Task: estimate the DD-r2SCAN result for nickel at the hafnium position in monoclinic hafnium(IV) oxide (net spin moment: 1 μB for charge +1, 2 μB for charge 0) (remark: the same atoms are lower as another defect; the spin is unsure; the carrier changes its orbital on the way; the host also self-traps holes; such barriers missed their lab check, and real ones can be far lower).
Answer: Marcus barrier for hole capture in charge state 0 0.02 eV

Q: What does HSE06 hybrid DFT give for a defect pair of fluorine at an interstitial site and a monovacancy in elemental silicon (Si) (net spin moment: 0 μB for charge +1, 1 μB for charge 0) (remark: the carrier changes its orbital on the way; such barriers missed their lab check, and real ones can be far lower)?
A: The Marcus barrier for conduction-band electron capture by the +1 charge state is 0.71 eV.